Calculated properties

Cobalt replacing gallium (CoGa) in indium gallium zinc oxide [P2/m] (Ga and Zn ordered in rows, charge 0, spin 2, about Cs symmetry, nucleus: Zn with 4 O at 1.98 to 2.01 Å, 3.34 Å from the atom with the most spin, mean of 2 alike) was studied in PBEsol on HSE06 geometries, where its quadrupole coupling eQVzz/h of ⁶⁷Zn equals -6.30 MHz and its net spin on the atom (in its Voronoi cell) equals 0.014 electrons.

Ruthenium replacing zinc (RuZn) in wurtzite zinc monoxide (charge +1, spin 5/2, about C3v symmetry, nucleus: Zn with 4 O at 1.95 to 2.01 Å, 3.3 Å from the atom with the most spin, mean of 6 alike) was studied in DD-PBE0 on HSE06 geometries, where its quadrupole coupling eQVzz/h of ⁶⁷Zn equals 10.5 MHz and its net spin on the atom (in its Voronoi cell) equals 0.009 electrons.

Within DD-PBE0 on HSE06 geometries, a zinc–carbon defect pair (Zn_Si–Cᵢ) in diamond cubic elemental silicon (charge -1, spin 1/2, about C2v symmetry, nucleus: Zn with 1 C at 1.94 Å and 2 Si at 2.29 Å, part of the defect, 1.94 Å from the atom with the most spin) (remark: a lower, rearranged state exists) is found to have a quadrupole coupling eQVzz/h of ⁶⁷Zn of 69.7 MHz and a net spin on the atom (in its Voronoi cell) of 0.013 electrons.